Calculated properties

Formula, Symmetry, System, Theory, Remark, Result
SiO2 on Si(001), -, Si atom (bonded to 1 H at 1.69 Å and 4 Si at 2.34 to 2.54 Å; bonded to the added H; 8.0 Å into the Si from the other interface) at interstitial H (charge -1; 8.9 Å into the Si from the interface) in a stack, HSE06 ΔSCF, atoms' shifts narrowly missed their lab check; one small model of the interface; the frozen core made Si's shifts 12% too large in test molecules, binding-energy shift of the Si 2p photoemission line from its mean position in the defect-free Si interior -0.45 eV
"fluorinated rutile SnO2(110) (4.7 nm⁻² terminal F, 4.7 nm⁻² bridging F)", -, "etch step *SnF2 + *O + HF(g) + HF(g) → *SnF2-F + *O-H + HF(g) (HF splitting its H-F bond over SnF2 and O, with a second HF as the proton's relay), site Sn initially bonded to O at 2.02, 2.02, 2.03, 2.03 Å and F at 2.08, 2.08 Å, 1.29 nm² cell", rev-vdW-DF2//r2SCAN+rVV10, not checked against measurements; sensitive to the slab's thickness, E(slab with both reactants co-adsorbed) − E(slab) − ΣE(isolated molecules) -0.68 eV; E(separated products) − E(separated reactants) 1.08 eV; ΔE (separated reactants → adsorbed products) 0.46 eV; desorption energy of the gas-phase product 0.62 eV
Ni2Al3, "P-3m1, #164", "C_i defect, P_CH4 = P_H2 = 1 bar, solid solution only, compounds not considered", PBEsol on rescaled r2SCAN geometries, not checked against measurements, log10 of the carbon solubility (atoms per host atom) at 100 °C -45.4; log10 of the carbon solubility (atoms per host atom) at 400 °C -22.6; log10 of the carbon solubility (atoms per host atom) at 800 °C -11.7
hafnium zirconate, "Pc, #7", "Ta_Hf–H_i center, M_tot = 1 μ_B at q = +1, M_tot = 0 μ_B at q = 0, metastable state at q = +1", HISS, one charge is never the lowest (negative U); a lower electronic state was found; the host also self-traps holes; such values missed their lab check, vertical emission energy for radiative capture of a hole by the defect in charge state 0 0.95 eV
bare Pd(111), -, "Cl atom (bonded to 3 Pd of the surface) of reacted ClF3 (split into Cl (on Pd) and 3 × F (on Pd)), coverage 0.95 per nm²", RPBE ΔSCF on r2SCAN+rVV10 geometries, not checked against measurements; other products may be lower, Cl 2p3/2 BE shift from Cl with 3 bonded F neighbors in ClF3 vapor (WF of the adsorbate-free surface added) -9.31 eV
atomic I adsorbed on Al-terminated θ-CuAl2(001) precovered with 6.8 CH3 per nm², -, periodic surface cell of 1.46 square nanometres, rev-vdW-DF2, "the surface itself rearranges; the layer rearranges into a higher form than its reference, and a lower one may exist", adsorbate net charge from Bader charge analysis -0.63 e; adsorbate-induced work function change 0.00 eV; highest-frequency harmonic mode of the adsorbate 98 1/cm
"α-phase Al2O3(0001) surface after hydroxylation, with an areal density of bridging OH of 15.3 nm⁻²", -, "reaction O-H* + O-AlBr2* → (O)2AlBr* + HBr (later ligand exchange; following O-H* + AlBr3 → O-AlBr2* + HBr; the grafted Al is bonded to one O and two OH of the surface), 1.37 nm² simulation cell", RPBE//r2SCAN+rVV10, not checked against measurements, energy of reaction to the separated products 0.25 eV; surface reaction energy excluding product desorption 0.16 eV; product desorption energy 0.09 eV
Al4Sb3As, "P-43m, #215", "Si_Al defect, ordered phase of the alloy, optimal growth conditions for incorporation, chemical potentials of 0 eV (Si) and -0.48 eV (Al) relative to their elemental references", r2SCAN+rVV10 with HSE06 band edges + a hydrogenic model with r2SCAN's band mass, not checked against measurements, ΔE_f(q = 0) with the Fermi energy at the VBM 1.40 eV
reaction MoH2Cp2* + O* → MoH2(Cp)* + cyclo[CH(O)CHCHCHCH]* on Mo(111), -, -, optB88-vdW//rev-vdW-DF2, "the same calculation in rev-vdW-DF2 missed its lab check; an adsorbate's ring lies on the surface, and has nearly left its metal; the barrier may be far too high, as the path may not begin at the reactant's lowest pose; DFT didn't follow the whole path", activation barrier with respect to the separately adsorbed reactants 2.13 eV
amorphous TiO2, -, "one H2O molecule, at one cell's bottleneck, in a ring of 7 Ti and 7 O atoms, centred 1.6 Å from the nearest atom of the undisturbed glass, closest contact H to O 1.48 Å", transition-state theory on r2SCAN+rVV10, "not checked against measurements; a learned potential made the glass; bonds of the glass change; for the intact gas, which may also react with the glass; a lower path may be missing; uncertain by an order of magnitude or more; a real film may be far more permeable", decadic logarithm of the gas permeability coefficient in mol·m⁻¹·s⁻¹·Pa⁻¹ for that cell at infinite dilution and 200 °C -33.4; decadic logarithm of the gas permeability coefficient in mol·m⁻¹·s⁻¹·Pa⁻¹ for that cell at infinite dilution and 400 °C -28.3
α-quartz silicon(IV) oxide, "P3221, #154", "Ge_Si–Zr_Si center, charge -1, spin 1/2, about C1 symmetry, nucleus: O with 1 Si at 1.61 Å, 1 Ge at 1.95 Å and 1 Zr at 2.57 Å, 1.95 Å from the atom with the most spin", r2SCAN on HSE06 geometries, "a lower, rearranged state exists", quadrupolar coupling constant χ of oxygen-17 3.80 MHz; Voronoi spin population of the atom 0.159 electrons
tungstia, "P21/c, #14", Ir_W defect, DD-RSH-CAM, "spin-orbit coupling matters here, and is left out; less sure for a partly filled d or f shell", double donor level (2+/+) above E_v 1.23 eV; double donor level (2+/+) below E_c 2.63 eV; donor level (+/0) above E_v 1.71 eV; donor level (+/0) below E_c 2.15 eV; acceptor level (0/-) above E_v 2.00 eV; acceptor level (0/-) below E_c 1.86 eV
clean Ir(111), -, "Hf atom (bonded to 3 N and C, and to 2 Ir of the surface) of intact adsorbed HfCp(NMe2)3, adsorption density 0.98 nm⁻²", PBEsol ΔSCF on r2SCAN+rVV10 geometries, "not checked against measurements; partly dissociated, with a bond stretched by over 18%; less sure for a transition metal in a compound", "core-level Hf 4f7/2 binding-energy shift (relative to Hf bonded to 3 N and 5 C in gaseous HfCp(NMe2)3, after adding the adsorbate-free surface's work function) 0.47 eV"
cubic La2O3, Ia-3, interstitial Pt, r2SCAN meta-GGA, the guest may have taken a host atom's site; this charge state isn't settled, platinum Bader net charge at a total defect charge of -3 -1.15 e
h-BN, P63/mmc, "B on N's site next to Mg on B's site, at the measured lattice, charge +2, spin 1/2, about Cs symmetry, nucleus: B with 3 N at 1.43 to 1.48 Å, 2.52 Å from the atom with the most spin, mean of 2 alike", r2SCAN on HSE06 geometries, -, C_Q(¹¹B) 3.74 MHz; Voronoi spin population of the atom 0.012 electrons
reactant complex of the gas-phase ligand exchange SiH2I2 + Al(N(CH3)2)3 → SiHI2N(CH3)2 + AlH(N(CH3)2)2, -, singlet state, PBE0-D3(BJ)//ωB97X-D3(BJ), not checked against measurements, relative enthalpy ΔH at 298 K (isolated reactants taken as zero) -54.2 kJ mol⁻¹